Formula & Symmetry & Case & Theory & Result & expt. \\
\hline
EuMg$_2$SbO$_6$ & R3 & - & r²SCAN & maximum atomic magnetic moment μ$_{max}$ 5.92 μB; net magnetization 0.59 T; energy of the lowest non-ferromagnetic order relative to the ferromagnetic state 1 meV per magnetic atom & - \\
Li$_5$Ni$_3$Cu$_{12}$ & R3m & - & r²SCAN & volume 12 Å³/atom & - \\
Na$_2$LiAuS$_2$ & Ibam & - & r²SCAN & magnetization M 0.0 μB/atom & - \\
Rb3AuS & P63/mmc & - & HSE06 & computed band gap 2.6 eV & - \\
K3AuO & Cmcm & - & r²SCAN & formation energy from the elements -0.8 eV per atom & - \\
LaSeF & P63/mmc & - & r²SCAN+D4 & formation energy from the elements -3.4 eV per atom & - \\
LaBiCu$_2$S$_4$ & P2$_1$ & - & r²SCAN & computed band gap 1.4 eV & - \\
zinc blende cadmium telluride & - & - & DD-r²SCANH with spin-orbit coupling & computed band gap 1.5 eV & band gap = 1.5 eV (sphalerite, at Γ) \\
GdAl$_2$Si$_2$ & P$\bar{3}$m1 & - & PBE & G 40.1 GPa; Young's modulus 102 GPa & - \\
GeSbSe$_2$I & C2/m & - & optB86b-vdW & volume 28 Å³/atom & - \\
Ti$_2$Fe$_3$Si & P6$_3$/mmc & spin-paired calculation & r²SCAN & volume 12 Å³/atom & - \\
Cs2NaCeF6 & Fm-3m & - & r²SCAN & formation energy from the elements -3.5 eV per atom & - \\